According to PET-OMat-S (machine-learned potential), AlHfZr4N6 (C2/m) has an enthalpy of formation of -1.37 eV atom⁻¹.

At the PET-OMat-S (machine-learned potential) level, Sr3PbH2 (Cmcm) shows an enthalpy of formation of -0.55 eV atom⁻¹.